With r²SCAN, we obtain for tungsten monocarbide (WC) [#187] (WC-type structure, under a constant hydrostatic tension of 2 GPa, in tension along [0001], other stresses relaxed, stress and strain counted from the hydrostatic state) (remark: past the first instability in r2SCAN) a d(W–C) of the most stretched bond at tensile strain ε = 12.5% of 2.300 Å, a d(W–C) of the most stretched bond at tensile strain ε = 15% of 2.321 Å, a d(W–C) of the most stretched bond at tensile strain ε = 17.5% of 2.343 Å, a d(W–C) of the most stretched bond at tensile strain ε = 20% of 2.365 Å, a d(W–C) of the most stretched bond at tensile strain ε = 22.5% of 2.386 Å and a d(W–C) of the most stretched bond at tensile strain ε = 25% of 2.407 Å.